* PtSr2As3 in Fmmm: r2SCAN+rVV10 interband contribution to ε2 at 0.5 eV 22, interband contribution to ε2 at 0.75 eV 16, interband contribution to ε2 at 1 eV 8.0, interband contribution to ε2 at 1.25 eV 8.6, interband contribution to ε2 at 1.5 eV 9.3, interband contribution to ε2 at 2 eV 12
* Sn2In3RhCa3 in P-62m: r2SCAN meta-GGA interband contribution to ε2 at 0.5 eV 21, interband contribution to ε2 at 0.75 eV 13, interband contribution to ε2 at 1 eV 24, interband contribution to ε2 at 1.25 eV 28, interband contribution to ε2 at 1.5 eV 24, interband contribution to ε2 at 2 eV 20
* Ga2PtPdBa in I-4m2: r2SCAN meta-GGA interband contribution to ε2 at 0.5 eV 67, interband contribution to ε2 at 0.75 eV 39, interband contribution to ε2 at 1 eV 24, interband contribution to ε2 at 1.25 eV 19, interband contribution to ε2 at 1.5 eV 21, interband contribution to ε2 at 2 eV 8.7
* PtIr3La2Ge4 in P-4m2: r2SCAN meta-GGA interband contribution to ε2 at 3 eV 12, interband contribution to ε2 at 5 eV 9.4
* Y2ZrInC in P4/mmm: r2SCAN meta-GGA interband contribution to ε2 at 3 eV 14, interband contribution to ε2 at 5 eV 7.0
* Au2S in P4/nmm: r2SCAN+rVV10 interband contribution to ε2 at 0.5 eV 0.06, interband contribution to ε2 at 0.75 eV 2.9, interband contribution to ε2 at 1 eV 4.6, interband contribution to ε2 at 1.25 eV 6.8, interband contribution to ε2 at 1.5 eV 5.9, interband contribution to ε2 at 2 eV 7.3
* BiAuMg4 in P4/mmm: r2SCAN meta-GGA interband contribution to ε2 at 3 eV 13, interband contribution to ε2 at 5 eV 4.2
* Sn9In2Ba3 in Immm: r2SCAN meta-GGA interband contribution to ε2 at 3 eV 15, interband contribution to ε2 at 5 eV 4.1
* InCuRhCa2 in Imm2: r2SCAN meta-GGA interband contribution to ε2 at 0.5 eV 62, interband contribution to ε2 at 0.75 eV 32, interband contribution to ε2 at 1 eV 17, interband contribution to ε2 at 1.25 eV 14, interband contribution to ε2 at 1.5 eV 11, interband contribution to ε2 at 2 eV 14
* Ca5Ge3 in I4/mcm: r2SCAN meta-GGA interband contribution to ε2 at 3 eV 13, interband contribution to ε2 at 5 eV 5.6
* PdCs6Sb2 in R-3m: r2SCAN+rVV10 interband contribution to ε2 at 0.5 eV 0.17, interband contribution to ε2 at 0.75 eV 4.4, interband contribution to ε2 at 1 eV 5.6, interband contribution to ε2 at 1.25 eV 2.8, interband contribution to ε2 at 1.5 eV 7.2, interband contribution to ε2 at 2 eV 3.7
* SnGa3Pd4Ba2 in P-4m2: r2SCAN meta-GGA interband contribution to ε2 at 3 eV 5.1, interband contribution to ε2 at 5 eV 6.1
* In3ZnSc4 in P4/mmm: r2SCAN meta-GGA interband contribution to ε2 at 0.5 eV 35, interband contribution to ε2 at 0.75 eV 36, interband contribution to ε2 at 1 eV 30, interband contribution to ε2 at 1.25 eV 28, interband contribution to ε2 at 1.5 eV 26, interband contribution to ε2 at 2 eV 19
* ErPd2Si2 in I4/mmm: r2SCAN meta-GGA interband contribution to ε2 at 3 eV 7.5, interband contribution to ε2 at 5 eV 7.4
* AlPt9Y2 in Cmmm: r2SCAN meta-GGA interband contribution to ε2 at 3 eV 13, interband contribution to ε2 at 5 eV 7.3
* Ga4RuNi2Ca in R-3m: r2SCAN meta-GGA interband contribution to ε2 at 0.5 eV 26, interband contribution to ε2 at 0.75 eV 33, interband contribution to ε2 at 1 eV 16, interband contribution to ε2 at 1.25 eV 18, interband contribution to ε2 at 1.5 eV 27, interband contribution to ε2 at 2 eV 17